Mo2C(010)/Sr3SiO5(110) stack
functional: r2SCAN+rVV10
closest atomic contact across the interface: 1.92 angstrom
interface dipole potential step ΔV: 2.70 eV

B6O(01-12)/HfS3(001) heterostructure
functional: r2SCAN+rVV10 with HSE06 band edges
valence-band edge of the film above that of the substrate: 0.0179 eV
conduction-band edge of the film above that of the substrate: 0.884 eV

TaO2(110)/ZrSiO4(110) stack
functional: r2SCAN+rVV10
remark: this method failed a lab check: work of separation
work of separation: 1.09 J m⁻²

InGaO3(11-20)/CuInS2(101) heterostructure
functional: r2SCAN+rVV10 with HSE06 band edges
valence-band edge of the film above that of the substrate: -2.17 eV
conduction-band edge of the film above that of the substrate: -0.0637 eV

tetragonal lanthanum nickel zinc germanide La2Ni4ZnGe3 (space group P-4m2)
functional: r²SCAN
bulk elastic modulus: 118 GPa

ThCl4(101)/AgInS2(110) heterostructure
functional: r2SCAN+rVV10 with HSE06 band edges
valence-band edge of the film above that of the substrate: -1.92 eV
conduction-band edge of the film above that of the substrate: 1.70 eV

Cu(111)/cubic CdSe(111)A, lattice match 3
functional: r2SCAN+rVV10 with HSE06 band edges
remark: this method failed a lab check: a barrier's change between two metals on one substrate
Schottky barrier to the conduction band: 0.481 eV
Schottky barrier to the valence band: 0.910 eV
experiment: Cu on CdSe: Schottky barrier for electrons 0.33 eV (300 K, n-type)

LuTaO4(010)/MoSe2(0001) stack
functional: r2SCAN+rVV10
work of separation: 0.282 J m⁻²
closest atomic contact across the interface: 3.08 angstrom
interface dipole potential step ΔV: -0.0276 eV

R-3c NaNO3(0001) on P-3m1 Tm2O2S(0001)
functional: r2SCAN+rVV10
work of separation: 0.368 J m⁻²
closest atomic contact across the interface: 2.43 angstrom
interface dipole potential step ΔV: -0.202 eV

Pnma InSbS3(001) on I-42m Ag2BaGeS4(110)
functional: r2SCAN+rVV10
work of separation: 0.497 J m⁻²
closest atomic contact across the interface: 2.43 angstrom
interface dipole potential step ΔV: -0.00885 eV

interface of GaAs1−xSbx (x = 0.1875) with InxGa1−xAs (x = 0.5), pseudomorphic on InP(001)
functional: HSE06 with spin–orbit coupling
conduction-band edge of the second layer above that of the first layer: -0.209 eV
valence-band edge of the first layer above that of the second layer: 0.270 eV
calculated bandgap of the first layer: 0.590 eV
calculated bandgap of the second layer: 0.652 eV

P-6m2 WN(10-10) on P63/mmc CuAlO2(10-10), fit 2
functional: r2SCAN+rVV10 with HSE06 band edges
remark: this method failed a lab check: a barrier's change between two metals on one substrate
Schottky barrier to the conduction band: 1.48 eV
Schottky barrier to the valence band: 2.02 eV

TiSe(10-10)/KCuO2(010)
functional: r2SCAN+rVV10 with HSE06 band edges
remark: this method failed a lab check: a barrier's change between two metals on one substrate
Schottky barrier to the conduction band: 1.65 eV
Schottky barrier to the valence band: 1.29 eV

Pt(100)/WB(001) stack
functional: r2SCAN+rVV10
work of separation: 4.90 J m⁻²
closest atomic contact across the interface: 2.07 angstrom
ΔΦ (film relative to the substrate): 1.18 eV

interface of β-(InxGa1−x)2O3 (x = 0.125) with β-Al1.25In0.25Ga0.5O3, pseudomorphic on β-Al0.25Ga1.75O3(−201)
functional: a dielectric-dependent hybrid with spin–orbit coupling
conduction-band edge of the second layer above that of the first layer: 0.801 eV
calculated bandgap of the first layer: 4.90 eV
calculated bandgap of the second layer: 5.99 eV

Pt(110)/rhombohedral BaTiO3(11-20) stack
functional: r2SCAN+rVV10
closest atomic contact across the interface: 1.99 angstrom
interface dipole potential step ΔV: 1.04 eV